Simulation summary

Compound; Symmetry; Theory; Result
Mg2BiS (magnesium bismuth sulfide); R-3m; r2SCAN; "electrons per atom (filled shells, Bi 6s) 1.9; band centre from the Fermi level (filled shells, Bi 6s) -11.28 eV; electrons per atom (filled shells, Bi 6p) 4.3; band centre from the Fermi level (filled shells, Bi 6p) -2.80 eV; electrons per atom (filled shells, S 3p) 5.4; band centre from the Fermi level (filled shells, S 3p) -5.09 eV"
NaVOF4; P21/c; r2SCAN; "electrons per atom (filled shells, V 3d) 2.7; band centre from the valence band top (filled shells, V 3d) -2.82 eV; electrons per atom (filled shells, O 2p) 4.4; band centre from the valence band top (filled shells, O 2p) -1.13 eV; electrons per atom (filled shells, F 2p) 5.6; band centre from the valence band top (filled shells, F 2p) -1.88 eV"
intermetallic LaPd2Zn5; Immm; r2SCAN; "electrons per atom (filled shells, Zn 3d) 10; band centre from the Fermi level (filled shells, Zn 3d) -7.34 eV"
C16H14CdN4O2Se2; P21/c; r²SCAN+rVV10; "electrons per atom (filled shells, Cd 4d) 10; band centre from the valence band top (filled shells, Cd 4d) -6.99 eV; electrons per atom (filled shells, C 2p) 2.7; band centre from the valence band top (filled shells, C 2p) -5.04 eV; electrons per atom (filled shells, O 2p) 4.6; band centre from the valence band top (filled shells, O 2p) -3.35 eV"
LiNb6Cl19; Pmma; r²SCAN+rVV10; "electrons per atom (filled shells, Nb 4d) 3.8; electrons per atom (filled shells, Cl 3p) 5.3; band centre from the valence band top (filled shells, Cl 3p) -3.95 eV"
Eu2BN2I; P21/m; r2SCAN; "electrons per atom (filled shells, Eu 5d) 1.0; band centre from the valence band top (filled shells, Eu 5d) -4.92 eV; electrons per atom (filled shells, Eu 4f) 6.9; band centre from the valence band top (filled shells, Eu 4f) -0.23 eV; electrons per atom (filled shells, B 2p) 1.4; band centre from the valence band top (filled shells, B 2p) -5.48 eV"
intermetallic CoNiPt; Imm2; r2SCAN; "electrons per atom (filled shells, Co 3d) 7.7; band centre from the Fermi level (filled shells, Co 3d) -2.78 eV; electrons per atom (filled shells, Ni 3d) 8.8; band centre from the Fermi level (filled shells, Ni 3d) -2.07 eV; electrons per atom (filled shells, Pt 5d) 9.0; band centre from the Fermi level (filled shells, Pt 5d) -3.98 eV"
Y4SbTe3; I4/mmm; r²SCAN+rVV10; "electrons per atom (filled shells, Y 4d) 2.2; electrons per atom (filled shells, Sb 5s) 1.5; band centre from the Fermi level (filled shells, Sb 5s) -10.17 eV; electrons per atom (filled shells, Sb 5p) 3.9; band centre from the Fermi level (filled shells, Sb 5p) -3.20 eV; electrons per atom (filled shells, Te 5s) 1.6"
Li2U3O7(PO4)2; I41/amd; r2SCAN; "electrons per atom (filled shells, U 6d) 1.7; band centre from the valence band top (filled shells, U 6d) -3.08 eV; electrons per atom (filled shells, U 5f) 2.6; band centre from the valence band top (filled shells, U 5f) -1.54 eV; electrons per atom (filled shells, P 3p) 1.0; band centre from the valence band top (filled shells, P 3p) -5.04 eV"
K2LiAl3F12 (potassium lithium aluminum fluoride); R-3m; r2SCAN; "electrons per atom (filled shells, K 3p) 6.0; band centre from the valence band top (filled shells, K 3p) -10.01 eV; electrons per atom (filled shells, Al 3p) 0.5; band centre from the valence band top (filled shells, Al 3p) -3.60 eV; electrons per atom (filled shells, F 2p) 5.7; band centre from the valence band top (filled shells, F 2p) -1.87 eV"
Sr2RhPtGa4; Amm2; r2SCAN; "electrons per atom (filled shells, Rh 4d) 8.5; band centre from the Fermi level (filled shells, Rh 4d) -2.44 eV; electrons per atom (filled shells, Pt 5d) 9.1; band centre from the Fermi level (filled shells, Pt 5d) -3.66 eV; electrons per atom (filled shells, Ga 4s) 1.3; band centre from the Fermi level (filled shells, Ga 4s) -6.37 eV"
Ag5GeTe6; C2/m; r²SCAN+rVV10; "electrons per atom (filled shells, Ag 4d) 9.8; band centre from the Fermi level (filled shells, Ag 4d) -4.56 eV; electrons per atom (filled shells, Ge 4s) 1.7; band centre from the Fermi level (filled shells, Ge 4s) -8.05 eV; electrons per atom (filled shells, Ge 4p) 2.4; electrons per atom (filled shells, Te 5s) 1.9"
Zr4FeNiAs2 (zirconium iron nickel arsenide); Pm; r2SCAN; "electrons per atom (filled shells, Zr 4d) 3.1; band centre from the Fermi level (filled shells, Zr 4d) -2.01 eV; electrons per atom (filled shells, Fe 3d) 6.8; band centre from the Fermi level (filled shells, Fe 3d) -2.10 eV; electrons per atom (filled shells, Ni 3d) 8.8; band centre from the Fermi level (filled shells, Ni 3d) -2.23 eV"
intermetallic CaPtZn; P63/mmc; r2SCAN; "electrons per atom (filled shells, Pt 5d) 9.5; band centre from the Fermi level (filled shells, Pt 5d) -3.05 eV; electrons per atom (filled shells, Zn 3d) 10; band centre from the Fermi level (filled shells, Zn 3d) -7.45 eV"
NaBiWMoO8; I-4; r2SCAN; "electrons per atom (filled shells, Bi 6s) 1.8; band centre from the valence band top (filled shells, Bi 6s) -7.96 eV; electrons per atom (filled shells, Bi 6p) 1.1; band centre from the valence band top (filled shells, Bi 6p) -4.35 eV; electrons per atom (filled shells, W 5d) 3.1; band centre from the valence band top (filled shells, W 5d) -4.16 eV"
MnOSe; Pnma; r²SCAN+rVV10; "electrons per atom (filled shells, Mn 3d) 5.1; band centre from the valence band top (filled shells, Mn 3d) -3.84 eV; electrons per atom (filled shells, O 2p) 4.9; band centre from the valence band top (filled shells, O 2p) -4.51 eV; electrons per atom (filled shells, Se 4p) 4.3; band centre from the valence band top (filled shells, Se 4p) -3.13 eV"